First-principles data

crystal; case; method; remark; result
β-Si3N4(0001) terminated with 6.0 NH2 and 6.0 NH groups per nm²; reaction NH2* + aniline → NHPh* + NH3 (surface group's replacement), cell area 1.50 nm²; RPBE//r2SCAN+rVV10; not checked against measurements; "adsorption energy before reaction (negative if bound) 0.16 eV; reaction energy (from the separated reactants to the separated products) 0.78 eV; reaction energy (from the separated reactants to the separated products, at the best site found) 0.31 eV; reaction energy (from the separated reactants to the adsorbed products, before desorption) 0.97 eV; desorption energy of the gaseous product -0.19 eV"
GaN (10-10) surface, NH2:Ga = 1:1 and H:N = 1:1 in the top layer, NH2 on Ga and H on N; "reaction N-GaMe2* + NH2 → N-GaMe(NH2)* + Me (ligand's substitution by a radical; following N-H* + GaMe3 → N-GaMe2* + CH4; the grafted Ga is bonded to one N and one NH2 of the surface), 0.99 nm² supercell"; rev-vdW-DF2//r2SCAN+rVV10; not checked against measurements; "adsorption energy before reaction (negative if bound) -0.18 eV; reaction energy (from the separated reactants to the separated products) -0.85 eV; reaction energy (from the separated reactants to the adsorbed products, before desorption) -1.06 eV; desorption energy of the gaseous product 0.21 eV"
hydroxylated wurtzite ZnO(0001), with 5.6 bridging OH per nm²; reaction O-H* + In(acac)3 → O-In(acac)2* + Hacac (first ligand exchange), 1.08 nm² cell; r2SCAN+rVV10; "not checked against measurements; a bond of the adsorbed molecule has already changed; the polar slab has an unscreened field"; adsorption energy before reaction (negative if bound) -2.82 eV
Ge(100)-2×1 with the dangling bond of every dimer atom saturated by one H; etch step (*Ge)2(*GeH)Ge(NH2) + HCl(g) → (*Ge)2GeCl(NH2) + *GeH2 (HCl breaking the Ge-Ge dimer bond), cell area 1.28 nm²; rev-vdW-DF2//r2SCAN+rVV10; "not checked against measurements; a proton is already shared or passed in the adsorbed state"; adsorption energy before reaction (negative if bound) -1.00 eV
adsorbate-free rutile GeO2(110); etch step CH3Cl(g) → CH3 (on 1 O) + Cl (on 1 Ge) (CH3Cl breaking its C-Cl bond), cell area 1.07 nm²; r2SCAN+rVV10; "not checked against measurements; sensitive to the slab's thickness"; "adsorption energy before reaction (negative if bound) -0.84 eV; reaction energy (from the separated reactants to the product) -1.64 eV"
GaAs(110) clean surface; "reaction Ga(CH3)3(g) → Ga(CH3)2* + CH3* (dissociative adsorption; Ga(CH3)2 goes to the P atom and CH3 to the Ga atom) at two bonded surface atoms (bare Ga and bare P), 1.35 nm² supercell"; ωB97M-V//r2SCAN+rVV10; not checked against measurements; "adsorption energy before reaction (negative if bound) -1.06 eV; reaction energy (from the separated reactants to the product) -1.64 eV"
clean Si(001)-2×1 with rebonded SB steps; reaction NH3(g) → NH2* + H* (dissociative adsorption) at the two atoms of the upper terrace's last dimer (bare Si and bare Si), 4.73 nm² cell; r2SCAN+rVV10; "not checked against measurements; the steps were kept buckled, though a level form with spins is lower in some methods"; "adsorption energy before reaction (negative if bound) -1.60 eV; reaction energy (from the separated reactants to the product) -2.22 eV"
otherwise adsorbate-free GaAs(110) surface; "reaction AsH3(g) + CH3* → AsH2* + CH4(g) (exchange with a surface group; the molecule's H atom bonds to the surface group's C atom, and the rest of the molecule stays on the surface) at a surface Ga atom, H* on an As next to the site, 1.35 nm² cell"; RPBE//r2SCAN+rVV10; not checked against measurements; "adsorption energy before reaction (negative if bound) -0.02 eV; reaction energy (from the separated reactants to the separated products) -0.84 eV; reaction energy (from the separated reactants to the adsorbed products, before desorption) -0.67 eV; desorption energy of the gaseous product -0.17 eV"